With DFT (r2SCAN), we obtain for a neutral native Ga interstitial (Ga(i)) in orthorhombic InGa3Al2N6 [C222, #21] (24-atom cell, chemical potentials of the pure elements) a defect formation energy of 8.20 eV.

Calculations on a neutral I vacancy (V(I)) in monoclinic Rb4AuICl2 [P2/m, #10] (32-atom cell, chemical potentials of the pure elements) with r2SCAN+D3(BJ)-ATM (remark: doubtful: it includes the strain energy of another functional's geometry) yield a defect formation energy of 4.05 eV.

Calculations on neutral B in an interstitial position (B(i)) in tetragonal Ta2CrPd9 [P4/mmm, #123] (24-atom cell, chemical potentials of the pure elements) with vdW-DF2 (remark: doubtful: it includes the strain energy of another functional's geometry) yield a defect formation energy of 2.42 eV.

With DFT (r2SCAN), we obtain for a neutral Sc vacancy (8-fold site) in Sc4Pt2PdAg [R-3m] (32-atom cell, from the pure elements) a defect formation energy of 1.99 eV.

Calculations on a neutral Cs vacancy (site 3 of 3) in Cs3RbCd2Pb2 [Pm] (32-atom cell, from the pure elements) with PET-OMat-S+D3(BJ) (machine-learned potential) yield a defect formation energy of 0.86 eV.

With DFT-PBEsol, we obtain for a neutral Zn vacancy (V(Zn)) (site 1 of 2) in monoclinic MgCd2ZnO4 [Cm, #8] (32-atom cell, chemical potentials of the pure elements) a defect formation energy of 5.64 eV.

Calculations on a neutral Rh vacancy (V(Rh)) in monoclinic CaRhGe2 [C2/m, #12] (32-atom cell, chemical potentials of the pure elements) with PET-OMAD-S (machine-learned potential) yield a defect formation energy of 2.02 eV.

Calculations on a neutral Hg vacancy (V(Hg)) (next to 2 S and 2 Se) in monoclinic Hg3S2Se [Cm, #8] (36-atom cell, chemical potentials of the pure elements) with MACE-MPA-0+D3(BJ) (machine-learned potential) yield a defect formation energy of 1.26 eV.

With r2SCAN+SOC, we obtain for a neutral La interstitial in LaZnSi [I-4m2] (30-atom cell, from the pure elements) (remark: doubtful: it includes the strain energy of another functional's geometry) a defect formation energy of 3.10 eV.

Calculations on a neutral H interstitial in Zn3Se2Te [P3m1] (48-atom cell, from the pure elements) with SevenNet-l3i5 (machine-learned potential) yield a defect formation energy of 0.96 eV.

With DFT-PBEsol, we obtain for a neutral O vacancy (V(O)) (2-fold site) in glaserite-type Cs3NaMo2O8 (28-atom cell, chemical potentials of the pure elements) a defect formation energy of 5.01 eV.

Calculations on a neutral Te vacancy (V(Te)) (site 4 of 7) in monoclinic Ge2Sb4STe7 [Cm, #8] (42-atom cell, chemical potentials of the pure elements) with PET-MAD-S 1.6 (machine-learned potential) (remark: doubtful: it includes the strain energy of another functional's geometry) yield a defect formation energy of 1.42 eV.

Calculations on neutral antisite Cu on the Se sublattice (Cu(Se)) (next to 2 Cu and 2 Pd) in orthorhombic PdCu2Se4 [Imma, #74] (28-atom cell, chemical potentials of the pure elements) with r2SCAN+D3(BJ)-ATM yield a defect formation energy of 1.66 eV.

With DFT (LDA), we obtain for neutral antisite Zr on the Cu sublattice (Zr(Cu)) in trigonal Zr3CuAl3Si2 [P31m, #157] (54-atom cell, chemical potentials of the pure elements) (remark: doubtful: it includes the strain energy of another functional's geometry) a defect formation energy of 2.86 eV.

With DFT-PBEsol, we obtain for neutral antisite Mo on the Ir sublattice (Mo(Ir)) (site 1 of 2) in orthorhombic Mo3RuIrPt [Amm2, #38] (36-atom cell, chemical potentials of the pure elements) a defect formation energy of 0.72 eV.

With mBEEF, we obtain for a neutral Sr vacancy (V(Sr)) in tetragonal Sr2Ag4ZnAl3 [P-4m2, #115] (40-atom cell, chemical potentials of the pure elements) (remark: doubtful: it includes the strain energy of another functional's geometry) a defect formation energy of 3.12 eV.

Calculations on a neutral B vacancy (V(B)) (site 2 of 2) in huntite-type YbAl3B4O12 (40-atom cell, chemical potentials of the pure elements) with SCAN (remark: doubtful: it includes the strain energy of another functional's geometry) yield a defect formation energy of 10.72 eV.

Calculations on neutral antisite Mg on the La sublattice (Mg(La)) (site 5 of 5) in tetragonal MgLa14Bi [P4/mmm, #123] (32-atom cell, chemical potentials of the pure elements) with PET-OMAD-S (machine-learned potential) yield a defect formation energy of -0.52 eV.

With SOGGA, we obtain for a neutral O vacancy (V(O)) (3-fold site) in monoclinic lutetium dititanate (Lu2Ti2O7) [C2/m, #12] (33-atom cell, chemical potentials of the pure elements) (remark: doubtful: it includes the strain energy of another functional's geometry) a defect formation energy of 6.25 eV.

Calculations on neutral antisite Sb on the Te sublattice (Sb(Te)) (next to 2 Bi and 4 Sb) in triclinic BiSb5Se6Te3 [P1, #1] (30-atom cell, chemical potentials of the pure elements) with rev-vdW-DF2 (remark: doubtful: it includes the strain energy of another functional's geometry) yield a defect formation energy of 1.01 eV.

With DFT (r2SCAN), we obtain for neutral antisite Mo on the Nb sublattice (Mo(Nb)) in tetragonal Nb2MoCu [P4/mmm, #123] (32-atom cell, chemical potentials of the pure elements) a defect formation energy of 0.45 eV.

Calculations on neutral antisite Al on the Nb sublattice (Al(Nb)) (site 3 of 3) in trigonal Nb3CrAl2C2 [P3m1, #156] (32-atom cell, chemical potentials of the pure elements) with MS1 (remark: doubtful: it includes the strain energy of another functional's geometry) yield a defect formation energy of 1.52 eV.

Calculations on a neutral Ti vacancy (V(Ti)) in tetragonal TiCuAl [I4mm, #107] (27-atom cell, chemical potentials of the pure elements) with vdW-DF-C09 (remark: doubtful: it includes the strain energy of another functional's geometry) yield a defect formation energy of 2.67 eV.

With DFT-PBEsol, we obtain for a neutral H interstitial in ZrTiMoIr [F-43m] (32-atom cell, from the pure elements) a defect formation energy of -0.18 eV.